DFT (PBEsol) run on barium thallium niobium oxide Ba2TlNbO6 [R-3], rubidium on the barium site, 1 out of 8 finished: max. atomic spin moment m_s = 0.052 Bohr magnetons
DFT (LDA) run on magnesium vanadium sulfide MgV4S8 [F-43m] finished: max. atomic spin moment m_s = 1.113 Bohr magnetons
r2SCAN+rVV10 run on chromium manganese zinc fluoride Cr2MnZnF8 [C2/m] (remark: not the ground state) finished: max. atomic spin moment m_s = 4.386 Bohr magnetons
DFT (LDA) run on lead manganese bromide PbMnBr4 [P2/m] finished: max. atomic spin moment m_s = 4.336 Bohr magnetons